CaB2S4 (space group Cc)
functional: r2SCAN
bandgap pressure coefficient αP: -50.8 meV/GPa
calculated derivative of the band gap with respect to ln V: 1.84 eV
calculated volume deformation potential of the minimum direct band gap: 1.58 eV
bulk modulus: 36.2 GPa

Ag2Mn3V3O12 (space group C2/c, No. 15)
functional: r2SCAN+U
bandgap pressure coefficient αP: -9.4 meV/GPa
calculated derivative of the band gap with respect to ln V: 0.94 eV
calculated volume deformation potential of the minimum direct band gap: 0.77 eV
d ln μ/d ln V of the magnetic moment μ: -0.02
bulk modulus: 100 GPa

LiAgO (space group I4/mmm, No. 139)
functional: r2SCAN
bandgap pressure coefficient αP: 22.1 meV/GPa
calculated derivative of the band gap with respect to ln V: -1.59 eV
calculated volume deformation potential of the minimum direct band gap: -2.16 eV
bulk modulus: 71.6 GPa

Ag2CdSnSeS3 (space group Cm)
functional: r2SCAN+rVV10
bandgap pressure coefficient αP: 26.1 meV/GPa
calculated derivative of the band gap with respect to ln V: -1.49 eV
calculated volume deformation potential of the minimum direct band gap: -1.49 eV
bulk modulus: 57.1 GPa